Simulation summary

Compound; Space group; Method; ΔH_mix relative to BSiGeAs (P-4) and BSiGeP (P-4) [meV atom⁻¹]
B4Si4Ge4AsP3; P-4; PBEsol; 6.527